At the PBEsol ΔSCF on r2SCAN+rVV10 geometries level, a Si atom (bonded to 3 H and N, and to O of the surface; one of 2 alike) of intact adsorbed trisilylamine on hydroxyl-terminated wurtzite ZnO(0001) with bridging OH at a surface density of 5.6 nm⁻² (surface coverage 0.92 nm⁻²) (remark: its lab check passed, but had no case like this; the slab has an unscreened polarization field; the slab's own field lowers the top's lines by roughly 0.2 eV against the substrate's; at best metastable, as a reacted form is lower; a bond of the surface opens) shows an EB(Si 2p3/2) (adsorbate-free surface E_vac = 0, calibrated to one experimental line) of 104.28 eV.
According to LAK ΔSCF on r2SCAN geometries, an O atom (of a hydroxyl; neighbours Ga at 1.93 Å (which has 4 O), Ga at 2.15 Å (6 O); H at 0.966 Å; 0.97 Å from the defect) at interstitial H (charge -1; as a hydroxyl; nearest metals Ga at 2.5 Å, Ga at 2.7 Å, Ga at 3.1 Å, Ga at 3.3 Å and Ga at 3.3 Å) in amorphous ternary oxide containing gallium and zinc in a mole ratio of 2 to 1 (remark: a learned potential made the glass; metals trap two of the electrons; includes a lasting rearrangement of the glass; without the cell's charged background, about 0.2 eV higher per unit of positive charge) has an EB(O 1s) − ⟨EB(O 1s, defect-free film)⟩ of 1.04 eV.
At the r2SCAN meta-GGA level, interstitial H in amorphous In-Si-Zn oxide (In:Si:Zn = 3:1:2) (145-atom sample no. 4, Fermi level at the conduction band minimum, against ½H2) (remark: a learned potential made the glass; not checked against measurements) shows a ΔEf of the most stable configuration among the sites, q = +1 of -1.07 eV and a formation energy of the charge -1 defect at its most stable site, with only hydrides counted in the -1 state of 0.59 eV.
At the LAK with a full core hole on r2SCAN geometries level, an O atom (neighbours In at 2.08 Å (which has 5 O), In at 2.08 Å (6 O), Zn at 2.15 Å (5 O), In at 2.50 Å (5 O); 3.76 Å from the defect) at an O vacancy (charge 0; the missing O was bonded to 3 In and 1 Ga; nearest metals In at 1.7 Å, In at 2.3 Å, Ga at 2.5 Å, Ga at 2.8 Å and In at 2.8 Å) in amorphous In-Ga-Zn oxide (In:Ga:Zn = 2:3:1) (1 eV broadening, energy scale calibrated to ZnO's measured peak) (remark: such values missed their lab check; a learned potential made the glass) shows an O K-edge absorption onset at a cross section of 0.25 Mb of 530.67 eV, a centre of gravity of the oxygen K-edge X-ray absorption spectrum over 528–548 eV of 538.13 eV, an O K-edge XAS peak position (1st of 2 peaks) of 533.8 eV and an E_peak (O K-edge XAS, 2nd of 2 peaks) of 538.9 eV.
At the r2SCAN meta-GGA level, a Zn atom (bonded to 5 O; 3.61 Å from the defect) at an O vacancy (charge 0; the missing O was bonded to 1 Ga and 2 Zn; nearest metals Ga at 1.5 Å, Zn at 1.5 Å, Zn at 2.1 Å, Ga at 3.2 Å and Zn at 3.4 Å) in amorphous ternary oxide containing gallium and zinc in a mole ratio of 1 to 2 (remark: such values missed their lab check; a learned potential made the glass) shows a ⁶⁷Zn NMR quadrupolar coupling parameter C_Q of 12.7 MHz and a η (EFG) of 0.15.
According to HSE06 on r2SCAN geometries, an O atom (bonded to 1 In and 2 Ga; 2.98 Å from the defect) at interstitial H (charge -1; as H on metal; nearest metals Ga at 1.5 Å, Ga at 2.6 Å, Ga at 2.7 Å, In at 2.8 Å and Ga at 3.1 Å) in amorphous ternary oxide containing indium and gallium in a mole ratio of 1 to 5 (remark: such values missed their lab check; a learned potential made the glass; usually not the lowest form at this charge; includes a lasting rearrangement of the glass; the sign means little, as η is near 1) has a C_Q(¹⁷O) of 2.82 MHz.
At the r2SCAN on HSE06 geometries level, a substitutional chromium impurity at the silicon site in sinoite (Si₂N₂O) (q = -1, S = 3/2, approximately C1 symmetry) shows a sum of Cr atomic spin populations of 2.71 electrons, a sum of N atomic spin populations of 0.14 electrons, a sum of O atomic spin populations of 0.08 electrons and a sum of Si atomic spin populations of 0.07 electrons.
According to DFT-LDA, a perovskite BaTiO₃/CaTiO₃ (111) superlattice (2 and 2 cation planes in turn, stress-free, space group R3, pseudocubic axes a ≤ b ≤ c, single domain at 0 K and fixed strain) (remark: the same calculation in r2SCAN+rVV10 missed its lab check; the cell is polar, so this may be a frozen ferroelectric's response) has an εr (E ⊥ layers, between ±1 MV/cm) of 68.0, a polarization response to 1 MV/cm along the superlattice normal, in the stiffer sense of 4.82 μC/cm2, an energy density stored by a 1 MV/cm field perpendicular to the layers, in the stiffer (less polarizable) sense of 2.30 J/cm³, a ΔP at 1 MV/cm normal to the layers, softer sense of 7.03 μC/cm2 and a dielectric energy density at 1 MV/cm normal to the layers, softer field direction of 3.84 J/cm³.
At the DD-RSH-CAM level, a substitutional rhodium impurity at the calcium site in fluorite CaF₂ shows a PL FWHM (300 K, hole capture, initial charge -1) of 0.86 eV.
According to r2SCAN meta-GGA, bcc Mo Σ5 (210)[001] symmetrical tilt grain boundary with Rh impurity (one solute per 0.89 nm² of boundary area) (remark: this method missed its lab check) has an impurity segregation energy from substitutional solution in bulk molybdenum, energetically most favourable site (negative if bound) of -1.20 eV.
According to DD-PBE0 on HSE06 geometries, a substitutional strontium impurity at the hafnium site in monoclinic HfO₂ (q = -1, S = 1/2, approximately C1 symmetry) (remark: this charge is never the stable one) has a sum of Hf atomic spin populations of -0.03 electrons, a sum of O atomic spin populations of 1.01 electrons and a sum of Sr atomic spin populations of 0.02 electrons.
At the r2SCAN+rVV10 level, layered hexagonal GaN alloyed with Mg and Ge (4.17% and 4.17% of the cation sublattice, respectively), flat layers imposed (unstressed, disorder represented by a single Ga₄₄Mg₂Ge₂N₄₈ quasirandom cell) shows an effective CN of Ga of 3.5, a mean Ga bond length of 1.940 Å, an effective CN of Mg of 4.1, a mean Mg bond length of 2.061 Å, an effective CN of Ge of 4.1 and a mean Ge bond length of 1.914 Å.
At the LAK on r2SCAN geometries level, Ge (Fd-3m) doped with 0.781 at.% substitutional Be (3.4×10²⁰ cm⁻³) (neutral dopants on a regular lattice, r2SCAN cell of the dopant-free crystal, SOC off, L valley used for the CBM) (remark: not checked against measurements) shows a dopant-induced VB edge shift (host-core reference) of 0.093 eV, an unfolded weight at the valence band edge Ev of 96 %, a fraction of the valence band edge state on beryllium of 1.4 %, a doping-induced conduction band edge shift (aligned at the host cores) of 0.043 eV, a fraction of spectral weight preserved at the conduction band edge of 98 % and a Be character of the CBM of 0.1 %.
At the optB86b-vdW on r2SCAN geometries level, Nb on Al's site in Ru2Al3 [I4/mmm] (the lowest of the inequivalent sites, rich limits set by the pure elements or spontaneous vacancies, ignoring other compounds) (remark: not checked against measurements) shows a solution energy of Nb under Ru-rich conditions, relative to bulk Nb of -0.96 eV and a solution energy of Nb under Al-rich conditions, relative to bulk Nb of 0.15 eV.
According to transition-state theory on PBEsol with r2SCAN+rVV10's prefactor, a gold adatom on aluminum (100) (remark: the same calculation in r2SCAN+rVV10 missed its lab check on barriers; the prefactor is assumed, and may be tenfold off) has an exchange rate per path with a surface atom at 25 °C of 1.3e+06 s⁻¹, an exchange rate per path with a surface atom at 100 °C of 2.5e+07 s⁻¹, an exchange rate per path with a surface atom at 250 °C of 7.2e+08 s⁻¹ and an exchange rate per path with a surface atom at 400 °C of 4.6e+09 s⁻¹.
According to harmonic transition-state theory on optB88-vdW//rev-vdW-DF2, the reaction AlCpCl2* → AlCl2* + (Cp)* on Al/Co-terminated CoAl(110) (remark: the same calculation in rev-vdW-DF2 missed its lab check on barriers; an adsorbate's ring lies on the surface, and has nearly left its metal) has a log10 k_fwd (s⁻¹) at 200 °C of 7.4, a log10 k_fwd (s⁻¹) at 300 °C of 8.5 and a log10 k_fwd (s⁻¹) at 400 °C of 9.3.
According to transition-state theory on r2SCAN+rVV10, the reaction H* + H* → H2(g) (recombinative desorption) at two bonded surface atoms (Sc-H and N-H) on otherwise unpassivated GaN(101̄0) surface (periodic surface cell, 1.32 nm²) (remark: this method missed its lab check on barriers) has a log10 of k in 1/s for the activated step at a temperature of 700 °C of 8.8, a log10 of k in 1/s for the activated step at a temperature of 900 °C of 9.5 and a log10 of k in 1/s for the activated step at a temperature of 1100 °C of 9.9.
According to LAK on r2SCAN geometries, an O atom (bonded to 3 Ga; 3.00 Å from the defect) at interstitial H (charge +1; as a hydroxyl; nearest metals Ga at 2.5 Å, Ga at 2.5 Å, Ga at 2.8 Å, Ga at 2.8 Å and In at 3.0 Å) in amorphous InGaZnO_x (In/Ga/Zn molar ratio 1/4/1) (remark: such values missed their lab check; a learned potential made the glass) has a C_Q(¹⁷O) of -4.61 MHz.
At the r2SCAN+rVV10 with HSE06 band edges + a hydrogenic model with r2SCAN's band mass level, Br on As's site in In3AlAs4 [P-43m] (an ordered alloy) (remark: spin-orbit coupling matters here, and is left out) shows a trap level Et − Ev (+2/+1) of 1.01 eV, a trap depth Ec − Et (+2/+1) of 0.02 eV, a trap level Et − Ev (+1/0) of 1.03 eV and a trap depth Ec − Et (+1/0) of 0.00 eV.
According to r2SCAN meta-GGA, H_i in a-In-W-Zn-O (In:W:Zn = 3:1:2) (simulation cell of 155 atoms, sample ID 6, Fermi level at the conduction band bottom, energies vs. ½H₂) (remark: a learned potential made the glass; not checked against measurements) has a ΔEf of the most stable configuration among the sites, q = +1 of -0.79 eV and a formation energy of the charge -1 defect at its most stable site, with only hydrides counted in the -1 state of -0.21 eV.
According to rev-vdW-DF2, SiBr₂Cl₂ on the Si-terminated ZrSi₂(021) surface (axes c < a < b) has an adsorption-induced change in zero-point energy of 0.02 eV, a net QTAIM charge on the adsorbate of -0.06 e, a change in work function due to adsorption of one adsorbate per 0.92 nm² of -0.30 eV and a largest harmonic frequency of the adsorbed species of 580 cm⁻¹.
At the ωB97X-D3(BJ) level, the product complex (PC) for AlCl₂F + HF → AlClF₂ + HCl (protolysis, gas phase) (S = 0) shows a distance between the Al and Cl atoms whose bond is broken in the reaction of 2.48 Å, an Al-Cl MBO (bond broken on reaction) of 0.42, a distance between the H and F atoms whose bond is broken in the reaction of 2.50 Å, a H-F MBO (bond broken on reaction) of 0.00, a distance between the Al and F atoms that become bonded in the reaction of 1.66 Å and a Mayer bond order of the new Al–F bond made by the reaction of 1.07.
According to r2SCAN meta-GGA, polar orthorhombic (Pca21) HfO2 with Sc on 6.25% of the cation sites and P on 6.25% of the cation sites (stress-free, one quasi-random Hf28Sc2P2O64 cell, lowest unconstrained path found for polarization reversal in 32 formula units) (remark: not checked against measurements; the path passes a structure below both polar states; its saddle is one of uniform reversal) has a polarization switching barrier of 25.9 meV per formula unit.
According to transition-state theory on RPBE//r2SCAN+rVV10, the reaction WCl5 → WCl4* + Cl* (dissociative adsorption) on bare Pd(111) facet (periodic surface cell, 1.05 nm²) (remark: r2SCAN+rVV10 missed its lab check on barriers; its electronic state is in doubt) has a base-10 logarithm of the rate constant (s⁻¹) at 100 °C, with the adsorbed state as the initial state of 10.7, a base-10 logarithm of the rate constant (s⁻¹) at 200 °C, with the adsorbed state as the initial state of 11.2, a base-10 logarithm of the rate constant (s⁻¹) at 300 °C, with the adsorbed state as the initial state of 11.5 and a base-10 logarithm of the rate constant (s⁻¹) at 400 °C, with the adsorbed state as the initial state of 11.7.